Calculations on B2 TiNi with r2SCAN yield a density of 6.63 g/cm³, an energy above competing phases of 71 meV/atom, a cohesive energy of 5.00 eV/atom and a states at Fermi level of 1.23 per eV per atom. As measured, it has a density of 6.45 g/cm³ (austenite, typical value for wire).
Calculations on chalcopyrite CdSiAs2 with r2SCAN yield a density of 5.04 g/cm³, an energy above competing phases of -48 meV/atom and a cohesive energy of 3.07 eV/atom. Experimentally, it has a density of 5.12 g/cm³ (chalcopyrite, from lattice constants).
With r2SCAN, we obtain for Ge1 Mn3 N1 (space group Cmcm, #63) a density of 6.49 g/cm³, an energy above competing phases of -16 meV/atom, a cohesive energy of 4.07 eV/atom and a states at Fermi level of 0.35 per eV per atom.
Calculations on Al1 Mg1 O4 Sc1 (space group R3m, #160) with r2SCAN yield a density of 3.54 g/cm³, an energy above competing phases of 54 meV/atom and a cohesive energy of 6.33 eV/atom.